DFT results

1. In in I4/mmm, (001) surface, ending in In over In: r2SCAN surface relaxation Δz of the outer In atoms (relative to the slab center, outward positive) -0.17 Å
2. Sc3Co2Ge3(100) in Cmcm, no. 63, Sc3Co2Ge3 termination above Sc3Co2Ge3: r2SCAN surface relaxation Δz of the outer Co atoms (relative to the slab center, outward positive) -0.04 Å
3. CsBiGeS4(001) in P2_1/c, no. 14, Cs termination above S: r²SCAN+rVV10 surface relaxation Δz of the outer Cs atoms (relative to the slab center, outward positive) -0.18 Å
4. SrZn11(110) in I4_1/amd, no. 141, a half-occupied layer of SrZn termination above 2 Zn: r2SCAN surface relaxation Δz of the outer Sr atoms (relative to the slab center, outward positive) -0.02 Å, surface relaxation Δz of the outer Zn atoms (relative to the slab center, outward positive) -0.28 Å